Computed values

Formula  Case  Theory  Remark  Core-level Cl 2p3/2 binding energy (from the vacuum level of the adsorbate-free surface, calibrated to one measured line) [eV]
a-Al2O3 (7.2 F/nm²)  Cl atom (in Cl2HSi; bonded to Si; one of 2 alike) of reacted SiHCl3 (split into Cl2HSi (on O) and Cl (on Al)), coverage 0.90 per nm²  r²SCAN ΔSCF on r²SCAN+rVV10 geometries  its lab check passed, but had no case like this; one small patch, and a learned potential made the glass; the surface is metastable, as it has a lower form; other products may be lower  206.14